{"formula": "LuNiGa intermetallic", "sg": "No. 62", "xc": "PBE", "net moment [μB per atom]": 0.00}